DFT results

Formula & Symmetry & Case & Method & Remark & Substitution energy [eV] \\
\hline
MgTiRh₄Zn₂ & P4/mmm, No. 123 & Cd-for-Zn substitution (site 1 of 2), 1 of 8 replaced & r2SCAN & - & 1.1 \\
TiW₇ & Im3̄m, No. 229 & Zr-for-Ti substitution, 1 of 4 replaced & r2SCAN+SOC & doubtful: it includes the strain energy of another functional's geometry & 0.9 \\
BaSi2 & P4332 & Mg substituting for Si, 1 in 16 & HSE06 & doubtful: it includes the strain energy of another functional's geometry & 0.5 \\
cadmium diphosphide & Pna2₁, No. 33 & Ga-for-P substitution (site 2 of 2), 1 of 16 replaced & TM & doubtful: it includes the strain energy of another functional's geometry & 1.2 \\
K₂PbHgCl₆ & R3, No. 146 & Rb-for-K substitution (site 2 of 2), 1 of 6 replaced & PET-OMat-S (machine-learned potential) & - & 0.0 \\
A15 Nb₃Si & - & Ru-for-Nb substitution, 1 of 24 replaced & SG4 & doubtful: it includes the strain energy of another functional's geometry & -0.8 \\
Ba₃Mg₂As₄ & C2/m, No. 12 & Rb-for-Ba substitution (6-fold site), 1 of 12 replaced & r2SCAN & - & 1.9 \\
GeSb2Te4 & R3m & Tl substituting for Ge, 1 in 4 & rVV10 & - & 0.1 \\
Pb₂Cd₂S₃Se & R3̄m, No. 166 & Te-for-Se substitution, 1 of 4 replaced & PBEsol & - & 0.7 \\
ScVFe₄ & F4̄3m, No. 216 & Ta-for-Sc substitution, 1 of 4 replaced & MACE-MPA-0 (machine-learned potential) & - & 0.3 \\
stannite-type Cu₂ZnGeTe₄ & - & As-for-Zn substitution, 1 of 4 replaced & r2SCAN & - & 2.2 \\
magnesium acetylide & P4₂/mnm, No. 136 & Ge-for-Mg substitution, 1 of 16 replaced & r2SCAN & - & 4.6 \\
In₂GaP₂As & Cm, No. 8 & Hg-for-In substitution (next to 1 As and 3 P), 1 of 12 replaced & PBEsol & - & 1.2 \\
Ir2S3 & Pbcn & Co substituting for Ir, 1 in 16 & HSE06 & - & 0.3 \\
eulytite (bismuth orthosilicate) & - & Pt-for-Bi substitution, 1 of 8 replaced & PBEsol & - & 4.6 \\
ordered CoGe₀.₆₂₅Si₀.₃₇₅ & R3, No. 146 & Zn-for-Co substitution (site 4 of 4), 1 of 16 replaced & PBEsol & - & 1.9 \\